α-aluminium oxide, hafnium at the aluminum position neighboring germanium at the aluminum position, charge -1, spin 1/2, about C3 symmetry, nucleus: O with 4 Al at 1.81 to 2.02 Å, 4.2 Å from the atom with the most spin, mean of 3 alike
functional: HSE
principal component of A(¹⁷O) with the smallest absolute value: -3.00 MHz
¹⁷O principal hyperfine coupling constant (middle by magnitude): -3.03 MHz
oxygen-17 hyperfine interaction tensor eigenvalue farthest from zero: -4.32 MHz
core spin-polarisation contribution to A_iso(¹⁷O): 0.20 MHz

HfO2 (Pca21), N on O's site next to interstitial H, charge -1, spin 1/2, on the O site with 3 Hf at a mean 2.10 Å, about C1 symmetry, nucleus: O with 3 Hf at 2.02 to 2.18 Å, 3.59 Å from the atom with the most spin
functional: HSE
remark: this charge is never the stable one; the electron may be partly the host's own
principal component of A(¹⁷O) with the smallest absolute value: -18.4 MHz
¹⁷O principal hyperfine coupling constant (middle by magnitude): -18.5 MHz
oxygen-17 hyperfine interaction tensor eigenvalue farthest from zero: -32.4 MHz
core spin-polarisation contribution to A_iso(¹⁷O): 3.12 MHz